Q: What does RPBE at r2SCAN's lattice give for a pair made of a Zn-on-Ga substitution and a S-on-N substitution in wurtzite GaN (space group P6$_3$mc) (q = 0, point group Cs)?
A: The mean distance from S to 3 Ga neighbours (for the defect's S) is 2.233 Å.